Within a learned potential, on slabs that it relaxed and DFT didn't, Cu₂AuSbSe₄ (space group I4̄2m) is found to have a mean surface energy of the equilibrium shape, from slabs that a learned potential relaxed and DFT didn't of 0.36 J/m², a share of the equilibrium shape on its main form of face, from slabs that a learned potential relaxed and DFT didn't of 78 %, a flatness of the equilibrium shape, from slabs that a learned potential relaxed and DFT didn't of 1, an elongation of the equilibrium shape, from slabs that a learned potential relaxed and DFT didn't of 1.02 and a sphericity of the equilibrium shape, from slabs that a learned potential relaxed and DFT didn't of 0.90.

LiMg5Nb5O17(SO4) (space group Cc) (compare: mixture) was studied in BEEF-vdW, where its formation energy in BEEF-vdW equals -2.545 eV per atom, its spread of the formation energy over BEEF-vdW's ensemble equals 0.240 eV per atom, its spread of the energy above the mixture of its competing phases equals 39 meV per atom and its share of the ensemble in which it lies below the mixture of its competing phases equals 9 %.

AuSc₁₅O₁₆(SeO₃)₈ (space group P1) was studied in r2SCAN meta-GGA, where its density equals 4.11 g/cm³, its energy above competing phases equals 12 meV/atom and its cohesive energy equals 5.68 eV/atom.

Interstitial O in Cs2Cd2O3 (space group P21/c) was studied in SCAN (remark: in a cell of 14 atoms), where its binding energy of one added O atom equals -0.09 eV and its volume that one added O atom takes up equals 18.6 Å³.

The (112̄0) facet of ordered Cd₀.₈Zn₀.₂O (space group R3m) was studied in r2SCAN meta-GGA, where its surface energy equals 0.8 J/m2.

molybdenum(IV) oxide (MoO₂) (space group Pbcn) was studied in r2SCAN meta-GGA, where its computed band gap equals 0.0 eV.

Li₂CaO₂ (space group P3̄m1) was studied in r2SCAN meta-GGA, where its hole self-trapping energy equals 0.40 eV and its depth of the self-trapped hole's level equals 1.34 eV.

Cs₁₂Ag₅BiCuV₅Te₂₄ (space group P1) was studied in HSE06 hybrid DFT, where its computed band gap equals 1.3 eV.